Simulation summary

amorphous Ga-Zn-O with Ga:Zn = 5:1, Ga atom (bonded to 5 O at 1.84 to 2.09 Å), pristine, quenched model 8 by HSE06 on r²SCAN geometries (remark: such values missed their lab check; a learned potential made the glass) → quadrupole coupling C_Q of ⁷¹Ga -15.7 MHz
amorphous form of Ga<sub>2</sub>O<sub>3</sub>, Ga atom (bonded to 4 O at 1.82 to 1.87 Å) (the lower in coupling of 2 such), pristine, quenched model 5 by DFT-r2SCAN (remark: such values missed their lab check; a learned potential made the glass) → quadrupole coupling C_Q of ⁷¹Ga 7.7 MHz, field-gradient asymmetry η 0.85